Computed values

| Compound | Symmetry | experiment | Theory | Remark | Energy of formation [eV/atom] |
|---|---|---|---|---|---|
| InAl4As3P2 | Imm2, orthorhombic | - | LAK | doubtful: it includes the strain energy of another functional's geometry | -0.59 |
| Sc2Cl2IBr3 | P1, triclinic | - | PET-MAD-S 1.6+D3(BJ) (machine-learned potential) | - | -2.21 |
| HfSi (hafnium monosilicide) | Fm-3m, cubic | HfSi (Pnma): formation enthalpy = -142 kJ/mol (298 K) | RPA@r2SCAN | - | -0.46 |
| B7N6P | R3m, rhombohedral | - | rSCAN | doubtful: it includes the strain energy of another functional's geometry | -0.97 |
| WSe3 (tungsten triselenide) | Im-3, cubic | - | PBEsol | - | -0.20 |
| VCuZn6 | P4/mmm, tetragonal | - | HSE06 | - | 0.00 |
| Sr2BN2Cl | R-3m, rhombohedral | - | LDA | doubtful: it includes the strain energy of another functional's geometry | -1.68 |
| CaIrCuZn | R3m, rhombohedral | - | PBEsol | - | -0.17 |
| Sn2SiGe2 | R3m | - | LDA | doubtful: it includes the strain energy of another functional's geometry | 0.10 |
| Li2CdSnTe3Se | Cm | - | PBEsol | - | -0.57 |
| Ba5Ga | P4/mmm | - | AM05 | - | -0.10 |
| Na2HgSnS3Te | Cm, monoclinic | - | PBEsol | - | -0.58 |
| Sr2H2O2ClBr | P3m1 | - | PBEsol | - | -2.16 |
| Y2N | P-3m1, trigonal | - | r2SCAN+rVV10 | - | -1.28 |
| Ta2AgCu5 | P4/mmm, tetragonal | - | BEEF-vdW | - | 0.22 |
| Pb3Mg2S5 | R-3m, rhombohedral | - | rMS-RPBEl | doubtful: it includes the strain energy of another functional's geometry | -0.76 |
| Ba4S3Te | Pmmm, orthorhombic | - | LDA | - | -2.10 |
| LaZn2GaAl | Imm2, orthorhombic | - | MACE-MPA-0 (machine-learned potential) | - | -0.49 |
| SnGe3S8 | P1, triclinic | - | HSE06 | - | -0.29 |
| IrCuAl2 | Cmme, orthorhombic | - | r2SCAN | - | -0.72 |
| K4NaLi3S2Se2 | Fmm2, orthorhombic | - | r2SCAN | - | -1.38 |
| Be2Zn2TeS3 | Pm, monoclinic | - | r2SCAN | - | -0.90 |
| Al3BN2P2 | Cm, monoclinic | - | rSCAN | doubtful: it includes the strain energy of another functional's geometry | -0.85 |
| SrPtSn2Si | I4mm, tetragonal | - | rev-vdW-DF2 | - | -0.51 |